* InGaP₂(112) [P-4m2] [zincblende (110)]/Ge(110) [Fd-3m] heterointerface, lattice match 2: r2SCAN+rVV10 (remark: not checked against measurements) valence band step from the substrate to the film -0.81 eV, conduction band step from the substrate to the film 0.21 eV
* SrZrO₃(100) [Pm-3m] on TlAsS₂(001) [P2₁/c]: r2SCAN+rVV10 ideal work of separation 0.84 J m⁻², closest atomic contact across the interface 2.67 angstrom, interfacial dipole -0.16 eV